DFT results

[ωB97M-V//r²SCAN+rVV10] HexSH adsorbed on amorphous SiO2 with 4.1 F per nm², coverage 0.69 per nm², intact (remark: not checked against measurements; one small patch, and a learned potential made the glass; the surface is metastable, as it has a lower form): electronic adsorption energy ΔE_ads, exothermic negative = -0.71 eV